{"formula": "interstitial H near the interface of Al2O3 on cation-terminated In0.5Ga0.5As(001)", "case": "7.3 Å into the In0.5Ga0.5As from interface 1, the upper cation-terminated (001) face of In0.5Ga0.5As against Al2O3, bonded to 1 As at charge +1, bonded to 1 Ga at charge -1", "xc": "HISS", "remark": "one site in one model; shallow levels aren't counted", "lowest-energy charge state over the entire In0.5Ga0.5As bandgap [e]": 1}
{"formula": "V_As near the In0.5Ga0.5As/InP(001) interface, with the In0.5Ga0.5As pseudomorphic", "case": "3.7 Å into the In0.5Ga0.5As from interface 1, at a site bonded to 2 Ga + 2 In", "xc": "r2SCAN", "remark": "one site in one model; shallow levels aren't counted", "lowest-energy charge state over the entire In0.5Ga0.5As bandgap [e]": 1}